compound; space group; functional; lowest q = 0 optical phonon frequency ν_opt (minus sign if imaginary) [cm⁻¹]
AlB2-type HfB2; P6/mmm; CHGNet 0.3.0 (machine-learned potential); 231.7
K2O; R-3m; GGA-PBEsol; 59.05
tantalum ruthenium aluminum germanide (TaRu2Al2Ge); I4/mmm, No. 139; PET-OMat-S (machine-learned potential); 70.27
MgPb3S2Se2; R3m, No. 160; PET-MAD-S 1.6 (machine-learned potential); 36.66
Cd5MgS3Se3; P3m1, No. 156; SevenNet-l3i5 (machine-learned potential); 23.51
V15Cr; Cmmm; PET-OMat-S (machine-learned potential); 87.69
Ta-Ni-Cu compound Ta3Ni4Cu; Pmmm, No. 47; MACE-MPA-0 (machine-learned potential); 72.82
iron lithium zinc germanide (Fe8Li3ZnGe4); I4/mmm, No. 139; MACE-MPA-0 (machine-learned potential); -72.28